[WC] Ga2AlP3 (Cc), neutral Al-on-Ga antisite (site 1 of 2), 48-atom cell, from the pure elements (remark: doubtful: it includes the strain energy of another functional's geometry): formation enthalpy = -0.40 eV
[r2SCAN+rVV10] BaGeAs2O8 (C2/m, no. 12), Va(As)^{0} center, supercell size: 36 atoms: net spin magnetisation per cell = 1 Bohr magnetons, largest local magnetic moment (spin contribution) = 0.665 Bohr magnetons
[r²SCAN] Ni8P (I4/mmm, no. 139) (remark: doubtful; without LO-TO splitting): maximum zone-center phonon frequency (no LO-TO splitting) = 296 1/cm
[r²SCAN] FrKAu4P2 (I-4m2), Cu substituting for Au, 1 in 16: lattice parameter c = 14.07 Å, mean dopant–neighbour distance over the 2 closest atoms = 2.171 Å, relative variation of the volume per atom = -1.471 %
[r²SCAN] MnTeMoO6, N(O) center (3-fold site) in a sheet, site fraction 1/24 (remark: not the ground state): net spin magnetisation per cell = 19 Bohr magnetons, largest local magnetic moment (spin contribution) = 4.331 Bohr magnetons
[rVV10] Sn4S4Se3Te (Pm), neutral S vacancy (site 4 of 4), 24-atom cell, from the pure elements: formation enthalpy = 1.33 eV
[HSE] NaGaSi (P63/mmc), (11-20) surface, 8.2 Å film: theoretical min. direct gap = 0.763 eV
[OFR2] CaMg2Cu2 (I4/mmm), neutral Ca-on-Cu antisite, 25-atom cell, from the pure elements (remark: doubtful: it includes the strain energy of another functional's geometry): formation enthalpy = 1.51 eV
[HSE] Hf2Ti6C5 (Cm, no. 8), Va(C)^{0} center (site 1 of 4), supercell size: 26 atoms: mean density of states in a window of roughly ±0.4 eV centred on EF = 0.410 states/eV per atom
[r²SCAN] Sr2CuSi2O7 (P-421m, no. 113), Li(Cu) center, site fraction 1/4: substitution energy E_sub = -1.84 eV
[r²SCAN] TaNb2Mo3(010) (Cmmm, no. 65), film thickness 4.6 Å: mean density of states in a window of roughly ±0.2 eV centred on EF = 1.225 states/eV per atom
[r²SCAN] Au3In3Sn2(110) (Pmm2, no. 25), film thickness 7.1 Å (remark: doubtful: it includes the strain energy of another functional's geometry): γ_surf = 0.40 J/m2
[r²SCAN] Rh2Si(100) (Pnma, no. 62), film thickness 10.7 Å: average distance from each atom to its closest neighbor = 2.418 Å, slab thickness d between the centres of the outermost atoms = 10.25 Å, shortest interatomic distance d_min = 2.378 Å
[HSE12s] CoPd3 (P4/mmm), (110) surface, 5.7 Å film: mean density of states in a window of roughly ±0.2 eV centred on EF = 0.233 states/eV per atom, spin polarisation near the Fermi level = -18.64 %, largest local magnetic moment (spin contribution) = 2.674 Bohr magnetons
[r²SCAN] Cs2NaMnH6 (P-3m1), neutral Na vacancy, 60-atom cell: theoretical largest gap near EF = 1.152 eV, theoretical energy gap between occupied and unoccupied states = 0.061 eV
[r²SCAN] Zr6ZnN (P-1, no. 2), Bi(Zr) center (13-fold site), site fraction 1/18: mean density of states in a window of roughly ±0.4 eV centred on EF = 0.715 states/eV per atom